First-principles data

compound  space group  system  method  result
MgBeO2  Pmn21  -  r2SCAN meta-GGA  magnetic moment per atom 0.0 μB/atom
Pd₂S  P4̄2₁c  -  r²SCAN+rVV10  magnetic moment per atom 0.0 μB/atom
ClF₃ (chlorine trifluoride)  Cmc2₁  -  HSE06 hybrid DFT  calculated bandgap energy 4.8 eV
In₂RuO₆  P3̄1m  -  r2SCAN meta-GGA  magnetic moment per atom 0.2 μB/atom
Sc₃Ni₄Pd₈In  I4/mmm  double counting: fixed, kelvin: 600  PBEsol+DMFT at 600 K with a fixed double counting  DMFT magnetic-ion character of the band-edge states (lesser of the two edge values, 0 if there is no gap or a broad band defines it) 0.00 %
VPd₅  P4/nmm  -  r2SCAN meta-GGA  maximum atomic magnetic moment μ_max 1.53 μ_B; μ_0M 0.00 T; spin polarization ratio at the Fermi energy (absolute value) 0.00 %; E(lowest non-FM order) − E(FM) -66 meV per magnetic atom
InGaTiO₅  Pnma  -  r²SCAN+U  enthalpy of formation -2.5 eV/atom
S (sulfur)  R3̄  (415̄0) surface  r²SCAN+D4  surface energy γ 0.2 J/m²